First-principles data

formula	space group	system	method	remark	result
Al5 As1 P2 Sb2 (112̄0) surface	R3m, No. 160	t_film = 8.2 Å	DFT-PBEsol	-	ionization potential (IP) 5.14 eV
C4 Ge4 Si3 Sn5	Cm, No. 8	-	DFT (r2SCAN)	-	calculated density 5.551 g/cm³; mean nearest-neighbour distance 2.127 Å; unit cell dimension a 12.20 Å; lattice constant b 7.588 Å; unit-cell parameter c 8.914 Å; cell angle beta (conventional cell) 132.5 degrees
Bi1 Te1 Y2	R3̄m, No. 166	-	DFT-PBEsol	-	lowest optical phonon frequency at Γ (imaginary shown as negative) 105.7 cm-1
NbPd2	I4/mmm	(110) surface, 11.8 Å film	SCAN+rVV10	doubtful: it includes the strain energy of another functional's geometry	surface energy σ 2.11 J m⁻²
Ag1 Pd1 Sn2	-	(11-20) film, thickness ≈ 10 Å, Sb substituted for the outermost Sn	DFT-PBEsol	-	mean nearest-neighbour distance 2.685 Å; thickness d from the bottommost to the topmost atom 8.431 Å; nearest-neighbour distance from a substitution site to the rest of the slab 2.638 Å
elpasolite Rb₂NaNiF₆	-	-	DFT-PBEsol	-	net magnetic moment μ 0.10 μ_B/atom
Cd1 S2 Te2 Zn3 (112̄0) surface	P3m1, No. 156	t_film = 6.2 Å	MGGAC	-	ionization potential (IP) 6.12 eV
Sc5 Se5 Te1	P1̄, No. 2	neutral Sc-on-Se antisite (Sc_{Se}) (site 1 of 3), 33 atoms/cell	AM05	-	DOS near E_F (about ±0.4 eV) 0.596 states/eV per atom
Mg1 O6 V2	C2/c, No. 15	-	DFT (r2SCAN)	-	calculated band gap 3.24 eV
C3 Mg2 (1 0 0) surface	C2/m, No. 12	t_film = 14.0 Å	PET-MAD-S 1.6 (machine-learned potential)	-	surface energy σ 1.72 J m⁻²
MgAl2GeN4	I-42m	-	DFT-PBEsol	-	G_Hill 98.64 GPa; Hill-averaged Young's modulus 250.1 GPa; C11 262.6 GPa; C12 129.5 GPa; C13 149.9 GPa
As1 Bi3 S3 (0 1 0) surface	P2₁/m, No. 11	t_film = 4.1 Å	PET-MAD-S 1.6 (machine-learned potential)	-	surface energy σ 0.24 J m⁻²
MgMn2F6	R-3	(0001) surface, 20.3 Å film	DFT (r2SCAN)	doubtful: the cell's symmetry or starting geometry may have kept it from a lower structure	film thickness (nucleus to nucleus) 16.09 Å
Ga2GeO5	Pnnm	Nb substituting for Ge, 1 in 4	DFT-PBEsol	doubtful: differences from other cells or methods may come from unequal k-meshes, smearings or other settings	maximum site-projected spin moment 0.073 μB
Ca1 Co1 O1 S1	Cmc2₁, No. 36	neutral Co self-interstitial (Coᵢ), 32 atoms/cell	r2SCAN+rVV10	-	calculated electronic gap between occupied and empty levels 0.111 eV
Ga2 Y1 Zn2 (1 0 0) surface	I4/mmm, No. 139	t_film = 6.1 Å	DFT-PBEsol	-	E_vac − E_F 4.31 eV